[DFT (r2SCAN)] Li4SeO5 in C2/c: ΔE_f = -1.79 eV/atom